Simulation summary

Calculations on InGaSSe (P3m1, No. 156) with r²SCAN+D3(BJ) yield an electron effective mass of 0.17 mₑ. Calculations on CsAsH2 (Cm) with GGA-PBEsol yield an electron effective mass of 0.47 mₑ. With GGA-PBEsol, we obtain for CsRbK₂Pd₂Te₄ (C2, No. 5) (remark: doubtful) an electron effective mass of 0.44 mₑ. Calculations on CaTiIrGa (F4̄3m, No. 216) with AM05 (remark: doubtful) yield an electron effective mass of 0.98 mₑ. Calculations on a 2D slab of WSTe (R3m, No. 160) (N = 4 layers) with MGGAC yield an electron effective mass of 0.68 mₑ. With MGGAC, we obtain for B₃AlNAs₂P (Amm2, No. 38) an electron effective mass of 0.33 mₑ. With GGA-PBEsol, we obtain for Rh₄As₄Te₃Se (R3, No. 146) an electron effective mass of 0.39 mₑ. With HSE03, we obtain for a sheet of HfZrS2Se2 (C2/m) (2 layers) (remark: doubtful: the result may have an error that comes from the set-up or the analysis) an electron effective mass of 0.44 mₑ. Calculations on YAgS2 (P2/m) with LDA yield an electron effective mass of 0.29 mₑ. With r²SCAN, we obtain for SrCaIn2Al2Se8 (P422) an electron effective mass of 0.28 mₑ. With r²SCAN, we obtain for RbNa₂SbO₄ (I222, No. 23) an electron effective mass of 0.46 mₑ. With TASK, we obtain for Sb₂SSe₂ (R3̄m, No. 166) an electron effective mass of 0.19 mₑ.